diffusion Monte Carlo on cohesion (with LDA's fixed nodes, against r²SCAN) run on Al₂CO (No. 33) finished: ΔE_coh (DMC − DFT) = -0.04 eV atom⁻¹